Simulation summary

Calculations on the MoN2Ti3(010) surface in #44 (8.3-Å-thick slab) with DFT (PBEsol) yield a surface energy of 2.1 J m⁻².
Calculations on the rock-salt titanium(III) nitride(001) surface in #225 (16.8-Å-thick slab) with MACE-MPA-0 (machine-learned potential) yield a surface energy of 1.2 J m⁻².
Calculations on the (110) surface of Na2BrCl in P4/mmm (5.8 Å film) with PET-OMAD-S (machine-learned potential) yield a surface energy of 0.1 J m⁻².
Calculations on the (100) surface of Ga3SbS4 in I4/mmm (5.4 Å film) with DFT (PBEsol) yield a surface energy of 0.2 J m⁻².
Calculations on the AuCuTi2(110) surface in #99 (4.5-Å-thick slab) with DFT (PBEsol) yield a surface energy of 1.8 J m⁻².
With optB88-vdW, we obtain for the (101) surface of RhPb2 in I4/mcm (6.6 Å film) (remark: doubtful: it includes the strain energy of another functional's geometry) a surface energy of 0.6 J m⁻².
Calculations on the B27-titanium monoboride(001) surface (9.0-Å-thick slab) with PET-OMat-S (machine-learned potential) yield a surface energy of 2.9 J m⁻².
With DFT (PBE), we obtain for the (001) surface of β-Sn in I41/amd (8.9 Å film) a surface energy of 0.5 J m⁻². Measurements on Sn (I41/amd) find a mean surface energy of 0.69 J/m².
With MACE-MPA-0 (machine-learned potential), we obtain for a (100)-oriented surface of CoAl (cobalt monoaluminide) in #59 (8.0-Å-thick slab) a surface energy of 1.8 J m⁻².
With EAM (force field), we obtain for the MoTi(100) surface in #65 (6.3-Å-thick slab) a surface energy of 2.0 J m⁻².
Calculations on the CoNi2Si6(100) surface in #71 (5.7-Å-thick slab) with DFT (PBE) yield a surface energy of 1.5 J m⁻².
Calculations on the A-type lanthanum sesquioxide(0001) surface (12.1-Å-thick slab) with MACE-MPA-0 (machine-learned potential) yield a surface energy of 0.7 J m⁻².